DFT results

Crystal & Symmetry & Case & Theory & Remark & Result \\
\hline
β-Si3N4(0001) with 6.0 OH and 6.0 NH per nm² & - & band of the bend of OH bonded to Si (mixed with the antisymmetric Si-N stretch of NH bonded to two Si; Si-O stretch of OH bonded to Si; the higher in wavenumber of 2 such; one mode per cell) at the reacting site after the step O-H* + HfCl4 → O-HfCl3* + HCl, 1.5 nm² cell & HSE06-D3(BJ) & not checked against measurements; the product may have lower forms & infrared intensity (per cell, field normal to the surface) 2.5 km/mol \\
homogeneous gas-phase protolytic reaction between PtF$_6$ and CH$_3$SH producing Pt(CH$_3$S)F$_5$ and HF & - & - & transition-state theory with Eckart tunneling on ωB97M-V//ωB97X-D3(BJ) & this method missed its lab check on rates; in ωB97M-V at 300 °C it's limited by collisions, so only an upper bound; one step's saddle wasn't found in DFT; overstated, as the saddle lies below the reactants; strong spin-orbit coupling is left out & log10 of the rate constant in cm³ molecule⁻¹ s⁻¹ (100 °C, high-pressure limit) -9.5; log10 of the rate constant in cm³ molecule⁻¹ s⁻¹ (200 °C, high-pressure limit) -9.4; log10 of the rate constant in cm³ molecule⁻¹ s⁻¹ (300 °C, high-pressure limit) -9.4; log10 of the rate constant in cm³ molecule⁻¹ s⁻¹ (400 °C, high-pressure limit) -9.3 \\
HfO2 & Pca21 & interstitial H next to interstitial H, charge -2, C1 symmetry, local vibrational mode: the highest of 6 & PBEsol at r²SCAN's lattice & - & harmonic wavenumber (96-site cell, one k-point) 1661 cm-1 \\
ordered Hf$_{0.5}$Zr$_{0.5}$O$_2$ & Pc & (C$_{\mathrm{O}}$ + F$_{\mathrm{O}}$) complex, polar orthorhombic phase, Hf and Zr in alternate (001) planes, charge 0, spin 1/2, on the O site with 1 Hf and 2 Zr at a mean 2.11 Å and the O site with 2 Hf and 2 Zr at a mean 2.19 Å, about C1 symmetry, nucleus: F with 2 Zr at 2.20 to 2.28 Å, 1 Hf at 2.26 Å and 1 O at 2.44 Å, part of the defect, 2.82 Å from the atom with the most spin & r²SCAN on HSE06 geometries & this charge is never the stable one & net spin on the atom (in its Voronoi cell) 0.000 electrons \\
a single Ti adatom on Ru(0001) under 3% of biaxial tension & - & - & r²SCAN+rVV10 & not checked against measurements & hopping diffusion barrier in the easiest direction 0.397 eV \\
bare MgO(100) & - & recoil ejection of O from the surface, kick 50° from the outward normal at a random open azimuth to the O atom, which has 5 O-Mg bonds to the surface and is outermost, 1.41 nm² cell at 0 K & DFT (r2SCAN) & - & mean length of its O-Mg bonds to the surface (before the kick) 2.10 Å; Bader charge of the kicked O (before the kick) -1.67 e; mean Bader charge of the Mg bonded to it (before the kick) 1.67 e \\
hafnium(III) nitride (HfN) & Fm$\bar{3}$m & bound C–vacancy pair, with the vacancy on the N site,, C next to 6 Hf & DFT (r2SCAN) & rough, from a coarse k-mesh & relaxation volume 1.9 Å³ \\
Si$_2$Cl$_6$(ad) → 2 SiCl$_3$(ad) on Si-terminated NbSi$_2$(10$\bar{1}$2), precovered with 16.9 Nb per nm² & - & 1.53 nm² cell & RPBE//rev-vdW-DF2 & the surface itself rearranges; the layer rearranges into a lower form than its reference; the layer is metastable; only an estimate, as no saddle converged; a reactant or product has no intact minimum & energy of the transition state relative to the gas-phase reactant -0.66 eV \\
wurtzite gallium mononitride & P6$_3$mc & Ir$_{\mathrm{i}}$ center, charge +2, spin 1/2, about Cs symmetry, nucleus: Ir with 3 N at 1.74 to 2.18 Å and 4 Ga at 2.33 to 2.73 Å, part of the defect and with the most spin & DD-PBE0 on HSE06 geometries & transition-metal guests' couplings missed their lab check; this charge is never the stable one; the orbital term is left out, and may be large; the isotropic part lacks core polarization & axial ¹⁹³Ir hyperfine coupling b (A∥ = a + 2b) -18.1 MHz \\
niobium(III) nitride (NbN) & P$\bar{6}$m2 & vacancy-mediated rhodium diffusion, on Nb's site, paired with a vacancy of Nb, rich limits set by the pure elements or spontaneous vacancies, ignoring other compounds & PBEsol on r²SCAN geometries & the same calculation in r2SCAN missed its lab check; diffusion in real samples may be far faster & activation energy of diffusion with equilibrium vacancies (Nb-rich) 5.88 eV; activation energy of diffusion with equilibrium vacancies (N-rich) 3.22 eV \\
V_O with added H near the a-HfO$_2$/a-InGaZnO$_4$ interface & - & 0.8 Å into the amorphous InGaZnO4 from interface 1 & hybrid DFT (HSE06) & one site in one model; includes a wider rearrangement of the stack; the passivant doesn't stay bonded at the defect; not checked against measurements & binding energy (positive if bound) relative to a free H atom (charge +1 before and after) 3.78 eV \\
hexagonal lanthanum sesquioxide & - & Fe$_{\mathrm{La}}$ center, net spin 4 μB at charge -1 and 3 μB at charge -2 & hybrid DFT (HSE06) & it has rearranged away from the named sites; the carrier changes its orbital on the way; a real capture probably passes through an excited state; one vibration describes it poorly; the host also self-traps holes; from an extrapolated curve; such barriers missed their lab check, and real ones can be far lower & Marcus capture barrier (hole capture at charge -2) 1.23 eV \\
boron nitride (BN) & F$\bar{4}$3m & Pt$_{\mathrm{B}}$ center & r²SCAN with HSE06 band edges & not converged with the cell's size; spin-orbit coupling matters here, and is left out; less sure for a partly filled d or f shell; a charge may not be stable; an unsure finite-size correction; the host's gap may be too narrow & transition level above valence band (-2/-3) 5.70 eV; transition level below conduction band (-2/-3) 0.09 eV \\
cobalt disilicide (CoSi$_2$) & Fm$\bar{3}$m & cleavage along a (111) plane doped with Ga at Si sites, fluorite-type structure, 2.05 Ga per nm² or 1 per 4 primitive cells of the plane, neutral cell, cut between atomic planes 1.53 Å apart, with Si outermost on both sides & DFT (r2SCAN) & - & rigid separation energy (at a rigid opening of 0.25 Å) 0.385 J/m²; rigid separation energy (at a rigid opening of 0.45 Å) 0.943 J/m²; rigid separation energy (at a rigid opening of 0.65 Å) 1.490 J/m²; rigid separation energy (at a rigid opening of 0.9 Å) 2.070 J/m²; rigid separation energy (at a rigid opening of 1.4 Å) 2.796 J/m²; rigid separation energy (at a rigid opening of 2.2 Å) 3.154 J/m² \\
a-In–Ga–Zn–O with cation ratio In:Ga:Zn = 1:2:1 & - & O atom (bonded to 2 Ga and 1 Zn; to 2 Ga and 2 Zn without the defect; 2.82 Å from the defect) at an O vacancy holding one H (charge -1; as H on metal; the missing O was bonded to 1 In, 1 Ga and 1 Zn; nearest metals Ga at 1.6 Å, Zn at 1.7 Å, In at 2.5 Å, Zn at 3.2 Å and Ga at 3.2 Å) & DFT (r2SCAN) & not checked against measurements; a learned potential made the glass; metals trap two of the electrons, and in HSE06 such forms are almost never as stable as charge +1; without the cell's charged background, about 0.2 eV higher per unit of positive charge; with the core hole its sign may differ & initial-state O 1s binding-energy shift (relative to its element's mean in the defect-free film) -0.58 eV; initial-state O 1s binding-energy shift (relative to the same atom without the defect) -0.56 eV \\
monoclinic gallium sesquioxide & - & (Hf$_{\mathrm{Ga}}$ + v$_{\mathrm{Ga}}$) complex, on the Ga site with 4 O neighbours at a mean 1.84 Å and the Ga site with 4 O neighbours at a mean 1.84 Å, net spin 2 μB at charge +2 and 1 μB at charge +1 & DFT (r2SCAN) & the spin is unsure; one charge is never the lowest (negative U); the pair isn't bound at some charges; from an extrapolated curve; such values missed their lab check & relaxation energy (charge +2, from the geometry of charge +1) 0.98 eV \\